Crystal & Functional & Remark & Eb [meV/Å^2] & Vertical distance between the layers [Å] & Interface dipole Δ [eV] \\
\hline
PtTe2 on MoSe2 & r2SCAN+rVV10 & - & 15.8 & 3.61 & -0.0669 \\
BiClTe on BiOBr & r2SCAN+rVV10 & - & 10.9 & 3.63 & 0.0259 \\
vertical BiTeI/ZrSeS heterostructure of monolayers & r2SCAN+rVV10 & - & 11.6 & 3.51 & -0.0657 \\
vertical MgI2/In2Se3-oct heterostructure of monolayers & r2SCAN+rVV10 & - & 10.3 & 3.75 & -0.105 \\
vertical PtTe2/MoxW1−xS2 (x = 0.75) heterostructure of monolayers & r2SCAN+rVV10 & - & 16.0 & 3.57 & -0.108 \\
WS2 on PtTe2 & r2SCAN+rVV10 & - & 15.9 & 3.59 & 0.0310 \\
WSSe on SiH & r2SCAN+rVV10 & - & 10.0 & 2.75 & 0.0110 \\
MgAl2Se4 on phosphorene & r2SCAN+rVV10 & - & 14.8 & 3.62 & -0.106 \\
SnS on PbI2 & r2SCAN+rVV10 & - & 12.2 & 3.56 & 0.0712 \\
vertical LaOCl/Cu2WS4 heterostructure of monolayers & r2SCAN+rVV10 & - & 10.3 & 3.26 & -0.0443 \\
vertical HfSSe/MoTeSe heterostructure of monolayers & r2SCAN+rVV10 & - & 15.7 & 3.48 & 0.0343 \\
vertical HfS3/ZrSe3 heterostructure of monolayers & r2SCAN+rVV10 & - & 16.1 & 3.49 & 5e-05 \\
vertical SnSe2/GeS heterostructure of monolayers & r2SCAN+rVV10 & - & 16.1 & 3.29 & 0.126 \\
vertical Ca(OH)2/PtSeS heterostructure of monolayers & r2SCAN+rVV10 & - & 12.7 & 2.29 & -0.292 \\
vertical PbI2/MoSTe heterostructure of monolayers & r2SCAN+rVV10 & - & 12.0 & 3.87 & -0.0176 \\
MoSeTe on HfS2 & r2SCAN+rVV10 & unreliable, as it has next to no gap & 15.9 & 3.62 & -0.194 \\
PtSeTe on ZrS2 & r2SCAN+rVV10 & unreliable, as it has next to no gap & 14.8 & 3.50 & -0.336 \\
vertical LaOI/InSe heterostructure of monolayers & r2SCAN+rVV10 & - & 10.4 & 3.68 & -0.0651 \\
vertical InOBr/ZrNBr heterostructure of monolayers & r2SCAN+rVV10 & - & 11.1 & 3.43 & 0.00314 \\
vertical Bi2Te2Se/MoSe2 heterostructure of monolayers & r2SCAN+rVV10 & - & 15.3 & 3.60 & -0.0148 \\
vertical WTeS/WSe2 heterostructure of monolayers & r2SCAN+rVV10 & - & 17.7 & 3.45 & 0.0625 \\
vertical PbO/SnSe heterostructure of monolayers & r2SCAN+rVV10 & - & 16.3 & 3.48 & -0.264 \\
vertical LaOI/SiH heterostructure of monolayers & r2SCAN+rVV10 & - & 7.23 & 2.91 & -0.0257 \\
vertical In2Se3-oct/WTe2 heterostructure of monolayers & r2SCAN+rVV10 & unreliable, as it has next to no gap & 16.3 & 3.65 & 0.795 \\
vertical GaS/GaTe heterostructure of monolayers & r2SCAN+rVV10 & - & 11.9 & 3.72 & -0.0278 \\
vertical BiOCl/BiITe heterostructure of monolayers & r2SCAN+rVV10 & - & 10.8 & 3.52 & -0.0235 \\
PtTeS on ZrNBr & r2SCAN+rVV10 & - & 13.8 & 3.41 & 0.144 \\
BiClTe on SnSb2Te4 & r2SCAN+rVV10 & - & 12.9 & 3.66 & 0.0105 \\
vertical LaOCl/SnS heterostructure of monolayers & r2SCAN+rVV10 & - & 12.8 & 3.36 & -0.130 \\
MoTe2 on Bi2Te3 & r2SCAN+rVV10 & unreliable, as it has next to no gap & 15.5 & 3.74 & -0.0646 \\
vertical MoSTe/GeBi2Te4 heterostructure of monolayers & r2SCAN+rVV10 & unreliable, as it has next to no gap & 16.1 & 3.79 & -0.0977 \\
vertical MoSi2N4/GeS heterostructure of monolayers & r2SCAN+rVV10 & - & 19.0 & 3.37 & -0.167 \\